First-principles data

Formula	System	Method	Remark	Result
a-InGaZnO (In:Ga:Zn = 1:2:1)	O atom (bonded to 1 In, 1 Ga and 2 Zn; 3.86 Å from the defect) at interstitial H (charge +1; as a hydroxyl; nearest metals Ga at 2.5 Å, Ga at 2.5 Å, Zn at 2.9 Å, In at 3.0 Å and In at 4.0 Å)	r²SCAN	not checked against measurements; a learned potential made the glass; includes a lasting rearrangement of the glass; without the cell's charged background, about 0.2 eV higher per unit of positive charge; with the core hole its sign may differ	initial-state O 1s core-level binding energy shift relative to the O average in the defect-free film 0.07 eV; initial-state O 1s core-level shift (CLS) from the same atom's binding energy in the pristine structure 0.09 eV
a-InZnO (In:Zn = 5:1)	O atom (bonded to 2 In and 1 Zn; 2.50 Å from the defect) at interstitial H (charge -1; as H on metal; nearest metals In at 1.8 Å, In at 1.9 Å, Zn at 2.2 Å, Zn at 3.5 Å and In at 3.5 Å)	r²SCAN	not checked against measurements; a learned potential made the glass; usually not the lowest form at this charge; without the cell's charged background, about 0.2 eV higher per unit of positive charge; with the core hole its sign may differ	initial-state O 1s core-level binding energy shift relative to the O average in the defect-free film -0.55 eV; initial-state O 1s core-level shift (CLS) from the same atom's binding energy in the pristine structure 0.13 eV
amorphous In-Ga-Zn oxide (In:Ga:Zn = 2:1:2)	O atom (bonded to 1 In and 3 Zn; 3.51 Å from the defect) at interstitial H (charge -1; as a hydroxyl; nearest metals Zn at 2.4 Å, Zn at 2.5 Å, In at 2.7 Å, In at 2.9 Å and In at 3.0 Å)	r²SCAN	not checked against measurements; a learned potential made the glass; it may ionize in a larger cell; metals trap two of the electrons, and in HSE06 such forms are almost never as stable as charge +1; includes a lasting rearrangement of the glass; without the cell's charged background, about 0.2 eV higher per unit of positive charge; with the core hole its sign may differ	initial-state O 1s core-level binding energy shift relative to the O average in the defect-free film -0.44 eV; initial-state O 1s core-level shift (CLS) from the same atom's binding energy in the pristine structure -0.26 eV
a-InGaZnO (In:Ga:Zn = 5:1:3)	O atom (bonded to 4 In; 3.09 Å from the defect) at an O vacancy (charge +2; the missing O was bonded to 3 In and 1 Zn; nearest metals Zn at 2.2 Å, In at 2.4 Å, In at 2.5 Å, In at 2.6 Å and In at 3.0 Å)	r²SCAN	not checked against measurements; a learned potential made the glass; without the cell's charged background, about 0.2 eV higher per unit of positive charge; with the core hole its sign may differ	initial-state O 1s core-level binding energy shift relative to the O average in the defect-free film 0.31 eV; initial-state O 1s core-level shift (CLS) from the same atom's binding energy in the pristine structure -0.08 eV
amorphous Ga2O3	O atom (bonded to 3 Ga; 2.75 Å from the defect) at interstitial H (charge +1; as a hydroxyl; nearest metals Ga at 2.4 Å, Ga at 2.4 Å, Ga at 2.5 Å, Ga at 2.5 Å and Ga at 2.6 Å)	r²SCAN	not checked against measurements; a learned potential made the glass; without the cell's charged background, about 0.2 eV higher per unit of positive charge; with the core hole its sign may differ	initial-state O 1s core-level binding energy shift relative to the O average in the defect-free film 0.04 eV; initial-state O 1s core-level shift (CLS) from the same atom's binding energy in the pristine structure 0.21 eV
a-InZnO (In:Zn = 2:1)	O atom (bonded to 2 In and 2 Zn; 3.17 Å from the defect) at interstitial H (charge -1; as a hydroxyl; nearest metals Zn at 2.4 Å, Zn at 2.5 Å, Zn at 2.5 Å, Zn at 2.6 Å and In at 3.0 Å)	r²SCAN	not checked against measurements; a learned potential made the glass; it may ionize in a larger cell; metals trap two of the electrons, and in HSE06 such forms are almost never as stable as charge +1; without the cell's charged background, about 0.2 eV higher per unit of positive charge; with the core hole its sign may differ	initial-state O 1s core-level binding energy shift relative to the O average in the defect-free film -0.72 eV; initial-state O 1s core-level shift (CLS) from the same atom's binding energy in the pristine structure -0.19 eV
a-InGaO (In:Ga = 1:2)	O atom (bonded to 1 In and 2 Ga; 3.29 Å from the defect) at interstitial H (charge -1; as a hydroxyl; nearest metals Ga at 2.3 Å, Ga at 2.4 Å, Ga at 2.6 Å, Ga at 3.0 Å and In at 3.3 Å)	r²SCAN	not checked against measurements; a learned potential made the glass; metals trap two of the electrons, and in HSE06 such forms are almost never as stable as charge +1; without the cell's charged background, about 0.2 eV higher per unit of positive charge; with the core hole its sign may differ	initial-state O 1s core-level binding energy shift relative to the O average in the defect-free film 0.09 eV; initial-state O 1s core-level shift (CLS) from the same atom's binding energy in the pristine structure 0.07 eV
amorphous In-Ga-Zn oxide (In:Ga:Zn = 3:1:1)	O atom (bonded to 2 In and 2 Zn; 3.16 Å from the defect) at interstitial H (charge -1; as H on metal; nearest metals Zn at 1.6 Å, In at 2.3 Å, In at 2.6 Å, Zn at 3.7 Å and Ga at 3.7 Å)	r²SCAN	not checked against measurements; a learned potential made the glass; usually not the lowest form at this charge; includes a lasting rearrangement of the glass; without the cell's charged background, about 0.2 eV higher per unit of positive charge; with the core hole its sign may differ	initial-state O 1s core-level binding energy shift relative to the O average in the defect-free film 0.34 eV; initial-state O 1s core-level shift (CLS) from the same atom's binding energy in the pristine structure -0.01 eV
amorphous Ga-Zn oxide (Ga:Zn = 1:5)	O atom (bonded to 2 Ga and 2 Zn; 3.27 Å from the defect) at an O vacancy holding one H (charge -1; as H on metal; the missing O was bonded to 1 Ga and 2 Zn; nearest metals Ga at 1.5 Å, Zn at 1.5 Å, Zn at 1.9 Å, Zn at 3.1 Å and Zn at 3.2 Å)	r²SCAN	not checked against measurements; a learned potential made the glass; it may ionize in a larger cell; metals trap two of the electrons, and in HSE06 such forms are almost never as stable as charge +1; without the cell's charged background, about 0.2 eV higher per unit of positive charge; with the core hole its sign may differ	initial-state O 1s core-level binding energy shift relative to the O average in the defect-free film 0.41 eV; initial-state O 1s core-level shift (CLS) from the same atom's binding energy in the pristine structure -0.36 eV
amorphous Al2O3 on amorphous InGaZnO4	model's only O atom bonded to two Al in the amorphous Al2O3 in a stack	PBEsol on HSE06 geometries	atoms' shifts narrowly missed their lab check; one small model of the interface	initial-state O 1s core-level shift relative to the mean line inside amorphous Al$_{2}$O$_{3}$ -0.81 eV
amorphous Ga-Zn oxide (Ga:Zn = 5:1)	O atom (bonded to 2 Ga and 1 Zn; 3.01 Å from the defect) at an O vacancy holding one H (charge +1; as H on metal; the missing O was bonded to 3 Ga; nearest metals Ga at 1.7 Å, Ga at 2.3 Å, Ga at 2.5 Å, Ga at 2.9 Å and Ga at 3.3 Å)	r²SCAN	not checked against measurements; a learned potential made the glass; without the cell's charged background, about 0.2 eV higher per unit of positive charge; with the core hole its sign may differ	initial-state O 1s core-level binding energy shift relative to the O average in the defect-free film 0.19 eV; initial-state O 1s core-level shift (CLS) from the same atom's binding energy in the pristine structure 0.09 eV
a-InGaZnO (In:Ga:Zn = 2:3:1)	O atom (bonded to 1 In, 1 Ga and 2 Zn; 2.90 Å from the defect) at an O vacancy (charge +2; the missing O was bonded to 2 Ga and 1 Zn; nearest metals Ga at 2.0 Å, Zn at 2.1 Å, Zn at 2.7 Å, Ga at 3.2 Å and Ga at 3.2 Å)	r²SCAN	not checked against measurements; a learned potential made the glass; includes a lasting rearrangement of the glass; without the cell's charged background, about 0.2 eV higher per unit of positive charge; with the core hole its sign may differ	initial-state O 1s core-level binding energy shift relative to the O average in the defect-free film 0.23 eV; initial-state O 1s core-level shift (CLS) from the same atom's binding energy in the pristine structure 0.23 eV
a-InGaZnO (In:Ga:Zn = 2:1:1)	O atom (bonded to 1 In and 2 Ga; 3.31 Å from the defect) at an O vacancy holding one H (charge -1; as H on metal; the missing O was bonded to 1 Ga and 2 Zn; nearest metals Zn at 1.6 Å, Ga at 1.6 Å, Zn at 2.6 Å, Zn at 2.7 Å and Zn at 3.4 Å)	r²SCAN	not checked against measurements; a learned potential made the glass; it may ionize in a larger cell; metals trap two of the electrons, and in HSE06 such forms are almost never as stable as charge +1; without the cell's charged background, about 0.2 eV higher per unit of positive charge; with the core hole its sign may differ	initial-state O 1s core-level binding energy shift relative to the O average in the defect-free film -0.01 eV; initial-state O 1s core-level shift (CLS) from the same atom's binding energy in the pristine structure -0.25 eV
a-InGaZnO (In:Ga:Zn = 4:1:1)	O atom (bonded to 1 In and 2 Ga; 3.31 Å from the defect) at interstitial H (charge +1; as a hydroxyl; nearest metals Zn at 2.3 Å, Ga at 2.5 Å, In at 2.6 Å, In at 3.4 Å and In at 3.4 Å)	r²SCAN	not checked against measurements; a learned potential made the glass; includes a lasting rearrangement of the glass; without the cell's charged background, about 0.2 eV higher per unit of positive charge; with the core hole its sign may differ	initial-state O 1s core-level binding energy shift relative to the O average in the defect-free film -0.11 eV; initial-state O 1s core-level shift (CLS) from the same atom's binding energy in the pristine structure -0.04 eV
a-InGaZnO (In:Ga:Zn = 1:4:1)	O atom (bonded to 2 In and 1 Ga; 2.92 Å from the defect) at an O vacancy holding one H (charge +1; as H on metal; the missing O was bonded to 1 In and 2 Ga; nearest metals Ga at 2.0 Å, In at 2.1 Å, Ga at 2.2 Å, Ga at 3.1 Å and In at 3.6 Å)	r²SCAN	not checked against measurements; a learned potential made the glass; without the cell's charged background, about 0.2 eV higher per unit of positive charge; with the core hole its sign may differ	initial-state O 1s core-level binding energy shift relative to the O average in the defect-free film 0.06 eV; initial-state O 1s core-level shift (CLS) from the same atom's binding energy in the pristine structure 0.04 eV
a-InGaZnO (In:Ga:Zn = 3:2:1)	O atom (bonded to 2 In and 1 Ga; 3.37 Å from the defect) at an O vacancy holding two H (charge 0; as two H on metals; the missing O was bonded to 1 In, 1 Ga and 1 Zn; nearest metals Ga at 1.8 Å, Zn at 1.9 Å, In at 2.2 Å, Ga at 3.2 Å and Ga at 3.5 Å)	r²SCAN	not checked against measurements; a learned potential made the glass; with the core hole its sign may differ	initial-state O 1s core-level binding energy shift relative to the O average in the defect-free film 0.19 eV; initial-state O 1s core-level shift (CLS) from the same atom's binding energy in the pristine structure 0.17 eV
a-InGaO (In:Ga = 2:1)	O atom (bonded to 2 In and 1 Ga; 2.70 Å from the defect) at an O vacancy (charge 0; the missing O was bonded to 3 In; nearest metals In at 1.7 Å, In at 2.0 Å, In at 2.2 Å, In at 3.2 Å and In at 3.3 Å)	r²SCAN	not checked against measurements; a learned potential made the glass; with the core hole its sign may differ	initial-state O 1s core-level binding energy shift relative to the O average in the defect-free film 0.19 eV; initial-state O 1s core-level shift (CLS) from the same atom's binding energy in the pristine structure 0.25 eV
a-InZnO (In:Zn = 1:5)	O atom (bonded to 2 In and 1 Zn; 3.28 Å from the defect) at interstitial H (charge -1; as H on metal; nearest metals Zn at 1.7 Å, Zn at 1.7 Å, Zn at 2.9 Å, Zn at 3.1 Å and Zn at 3.2 Å)	r²SCAN	not checked against measurements; a learned potential made the glass; usually not the lowest form at this charge; without the cell's charged background, about 0.2 eV higher per unit of positive charge; with the core hole its sign may differ	initial-state O 1s core-level binding energy shift relative to the O average in the defect-free film -0.43 eV; initial-state O 1s core-level shift (CLS) from the same atom's binding energy in the pristine structure -0.14 eV
a-InGaZnO (In:Ga:Zn = 2:1:3)	O atom (bonded to 2 In, 1 Ga and 1 Zn; 3.20 Å from the defect) at an O vacancy holding one H (charge -1; as H on metal; the missing O was bonded to 2 In and 2 Zn; nearest metals In at 1.4 Å, In at 2.3 Å, Zn at 2.4 Å, Zn at 3.1 Å and Zn at 3.1 Å)	r²SCAN	not checked against measurements; a learned potential made the glass; it may ionize in a larger cell; metals trap two of the electrons, and in HSE06 such forms are almost never as stable as charge +1; without the cell's charged background, about 0.2 eV higher per unit of positive charge; with the core hole its sign may differ	initial-state O 1s core-level binding energy shift relative to the O average in the defect-free film -0.11 eV; initial-state O 1s core-level shift (CLS) from the same atom's binding energy in the pristine structure -0.19 eV
amorphous In-Ga oxide (In:Ga = 1:5)	O atom (bonded to 2 In and 1 Ga; 2.88 Å from the defect) at an O vacancy with one H 2.8 Å away (charge -1; as H on metal; the missing O was bonded to 3 Ga; the metals nearest to the vacant site are Ga at 1.5 Å, Ga at 1.7 Å, Ga at 2.2 Å, Ga at 3.2 Å and Ga at 3.3 Å)	r²SCAN	not checked against measurements; a learned potential made the glass; metals trap two of the electrons, and in HSE06 such forms are almost never as stable as charge +1; without the cell's charged background, about 0.2 eV higher per unit of positive charge; with the core hole its sign may differ	initial-state O 1s core-level binding energy shift relative to the O average in the defect-free film -0.21 eV; initial-state O 1s core-level shift (CLS) from the same atom's binding energy in the pristine structure -0.34 eV
low-density amorphous InGaZnO$_{4}$ (4.75 g/cm³)	O atom (bonded to 2 In, 1 Ga and 1 Zn; 3.28 Å from the defect) at two interstitial H from a split H2 (charge 0; as one H on metal and a hydroxyl; the metals nearest to either H are Zn at 1.6 Å, Ga at 2.5 Å, Zn at 2.5 Å, Ga at 3.2 Å and In at 3.7 Å)	r²SCAN	not checked against measurements; a learned potential made the glass; with the core hole its sign may differ	initial-state O 1s core-level binding energy shift relative to the O average in the defect-free film -0.02 eV; initial-state O 1s core-level shift (CLS) from the same atom's binding energy in the pristine structure 0.10 eV
a-InGaZnO (In:Ga:Zn = 1:3:2)	O atom (bonded to 1 Ga and 2 Zn; 3.28 Å from the defect) at interstitial H (charge +1; as a hydroxyl; nearest metals Ga at 2.3 Å, Zn at 2.4 Å, Zn at 2.4 Å, Ga at 2.7 Å and Zn at 2.7 Å)	r²SCAN	not checked against measurements; a learned potential made the glass; without the cell's charged background, about 0.2 eV higher per unit of positive charge; with the core hole its sign may differ	initial-state O 1s core-level binding energy shift relative to the O average in the defect-free film -0.32 eV; initial-state O 1s core-level shift (CLS) from the same atom's binding energy in the pristine structure 0.15 eV
a-GaZnO (Ga:Zn = 2:1)	O atom (bonded to 2 Ga and 1 Zn; to 3 Ga and 1 Zn without the defect; 2.20 Å from the defect) at an O vacancy (charge 0; the missing O was bonded to 3 Ga; nearest metals Ga at 1.3 Å, Ga at 1.8 Å, Ga at 2.9 Å, Zn at 3.4 Å and Ga at 3.5 Å)	r²SCAN	not checked against measurements; a learned potential made the glass; includes a lasting rearrangement of the glass; with the core hole its sign may differ	initial-state O 1s core-level binding energy shift relative to the O average in the defect-free film 0.27 eV; initial-state O 1s core-level shift (CLS) from the same atom's binding energy in the pristine structure 0.25 eV
a-InZnO (In:Zn = 1:3)	O atom (bonded to 4 In; 3.11 Å from the defect) at interstitial H (charge +1; as a hydroxyl; nearest metals Zn at 2.3 Å, Zn at 2.5 Å, In at 2.8 Å, In at 2.8 Å and In at 3.0 Å)	r²SCAN	not checked against measurements; a learned potential made the glass; includes a lasting rearrangement of the glass; without the cell's charged background, about 0.2 eV higher per unit of positive charge; with the core hole its sign may differ	initial-state O 1s core-level binding energy shift relative to the O average in the defect-free film -0.12 eV; initial-state O 1s core-level shift (CLS) from the same atom's binding energy in the pristine structure 0.03 eV
amorphous form of In$_{2}$O$_{3}$	O atom (bonded to 3 In; 3.83 Å from the defect) at two interstitial H from a split H2 (charge 0; as one H on metal and a hydroxyl; the metals nearest to either H are In at 1.9 Å, In at 2.1 Å, In at 2.6 Å, In at 2.6 Å and In at 3.1 Å)	r²SCAN	not checked against measurements; a learned potential made the glass; includes a lasting rearrangement of the glass; with the core hole its sign may differ	initial-state O 1s core-level binding energy shift relative to the O average in the defect-free film -0.35 eV; initial-state O 1s core-level shift (CLS) from the same atom's binding energy in the pristine structure -0.16 eV
amorphous In-Ga-Zn oxide (In:Ga:Zn = 3:1:2)	O atom (bonded to 1 In, 1 Ga and 2 Zn; 3.54 Å from the defect) at an O vacancy (charge 0; the missing O was bonded to 3 In and 1 Ga; nearest metals In at 1.5 Å, Ga at 1.8 Å, In at 2.3 Å, In at 2.4 Å and Zn at 3.0 Å)	r²SCAN	not checked against measurements; a learned potential made the glass; it may ionize in a larger cell; with the core hole its sign may differ	initial-state O 1s core-level binding energy shift relative to the O average in the defect-free film -0.26 eV; initial-state O 1s core-level shift (CLS) from the same atom's binding energy in the pristine structure -0.07 eV
a-InGaZnO (In:Ga:Zn = 5:1:6)	O atom (bonded to 1 In and 3 Zn; 3.27 Å from the defect) at interstitial H (charge -1; as H on metal; nearest metals Zn at 1.6 Å, In at 2.0 Å, In at 3.3 Å, In at 3.3 Å and Zn at 3.4 Å)	r²SCAN	not checked against measurements; a learned potential made the glass; usually not the lowest form at this charge; without the cell's charged background, about 0.2 eV higher per unit of positive charge; with the core hole its sign may differ	initial-state O 1s core-level binding energy shift relative to the O average in the defect-free film -0.24 eV; initial-state O 1s core-level shift (CLS) from the same atom's binding energy in the pristine structure -0.23 eV
a-InGaO (In:Ga = 3:1)	O atom (bonded to 4 In; to 3 In without the defect; 3.65 Å from the defect) at an O vacancy (charge +2; the missing O was bonded to 3 In and 1 Ga; nearest metals In at 2.0 Å, In at 2.0 Å, Ga at 2.2 Å, In at 2.6 Å and Ga at 3.7 Å)	r²SCAN	not checked against measurements; a learned potential made the glass; without the cell's charged background, about 0.2 eV higher per unit of positive charge; with the core hole its sign may differ	initial-state O 1s core-level binding energy shift relative to the O average in the defect-free film 0.08 eV; initial-state O 1s core-level shift (CLS) from the same atom's binding energy in the pristine structure 0.36 eV
a-InZnO (In:Zn = 1:2)	O atom (bonded to 2 In and 2 Zn; 2.99 Å from the defect) at interstitial H (charge -1; as a hydroxyl; nearest metals Zn at 2.5 Å, In at 2.8 Å, Zn at 2.9 Å, Zn at 3.1 Å and In at 3.1 Å)	r²SCAN	not checked against measurements; a learned potential made the glass; it may ionize in a larger cell; metals trap two of the electrons, and in HSE06 such forms are almost never as stable as charge +1; without the cell's charged background, about 0.2 eV higher per unit of positive charge; with the core hole its sign may differ	initial-state O 1s core-level binding energy shift relative to the O average in the defect-free film 0.22 eV; initial-state O 1s core-level shift (CLS) from the same atom's binding energy in the pristine structure 0.10 eV
a-InGaO (In:Ga = 1:1)	O atom (bonded to 3 Ga; 3.44 Å from the defect) at interstitial H (charge -1; as H on metal; nearest metals In at 1.8 Å, In at 2.2 Å, In at 2.5 Å, Ga at 3.0 Å and Ga at 3.2 Å)	r²SCAN	not checked against measurements; a learned potential made the glass; usually not the lowest form at this charge; without the cell's charged background, about 0.2 eV higher per unit of positive charge; with the core hole its sign may differ	initial-state O 1s core-level binding energy shift relative to the O average in the defect-free film -0.20 eV; initial-state O 1s core-level shift (CLS) from the same atom's binding energy in the pristine structure 0.04 eV
a-InGaZnO (In:Ga:Zn = 10:1:1)	O atom (bonded to 2 In and 1 Ga; 3.47 Å from the defect) at interstitial H (charge -1; as a hydroxyl; nearest metals Ga at 2.5 Å, In at 2.7 Å, In at 2.9 Å, In at 2.9 Å and In at 2.9 Å)	r²SCAN	not checked against measurements; a learned potential made the glass; metals trap two of the electrons, and in HSE06 such forms are almost never as stable as charge +1; without the cell's charged background, about 0.2 eV higher per unit of positive charge; with the core hole its sign may differ	initial-state O 1s core-level binding energy shift relative to the O average in the defect-free film -0.60 eV; initial-state O 1s core-level shift (CLS) from the same atom's binding energy in the pristine structure 0.08 eV
a-GaZnO (Ga:Zn = 1:1)	O atom (neighbours Ga at 1.89 Å (which has 4 O), Ga at 1.97 Å (4 O), Zn at 1.97 Å (4 O), Zn at 2.29 Å (4 O); 2.53 Å from the defect) at an O vacancy holding one H (charge +1; as H on metal; the missing O was bonded to 1 Ga and 3 Zn; nearest metals Zn at 1.7 Å, Zn at 2.0 Å, Ga at 2.1 Å, Zn at 2.9 Å and Ga at 3.4 Å)	r²SCAN	not checked against measurements; a learned potential made the glass; without the cell's charged background, about 0.2 eV higher per unit of positive charge; with the core hole its sign may differ	initial-state O 1s core-level binding energy shift relative to the O average in the defect-free film 0.05 eV; initial-state O 1s core-level shift (CLS) from the same atom's binding energy in the pristine structure 0.41 eV